First-principles data

Si0.5Ge0.5(100), with OH on each dimer's Si and H on its Ge, on alternate sides of the row, etch step (*GeH)(*Si)2Si(OH) + HBr(g) → (*Si)2SiBr(OH) + *GeH2 (HBr breaking the Si-Ge dimer bond), at a site where one Si atom starts bonded to O at 1.66, Si at 2.35, Si at 2.37, Ge at 2.47 Å, 1.22 nm² cell by r2SCAN+rVV10 (remark: one random arrangement of the alloy) => new Si–Br bond length in the product 2.26 Å, new Ge–H bond length in the product 1.52 Å